{"compound": "Mg₂Zn₂SeTe₃", "space_group": "P3m1", "method": "PBE0", "calculated smallest direct gap [eV]": 3.046}